compound	case	theory	remark	average inclination of the tails to the substrate normal [degrees]
β-Ga2O3, clean (010) surface	ordered monolayer of the carboxylic acid C19H38O2 (R-COOH → RCOO* + H*, R = octadecyl, H* on a surface anion), 4.37 molecules per nm², 3 per cell	rev-vdW-DF2	this kind of calculation missed its lab check; such tilts were far too large	38.3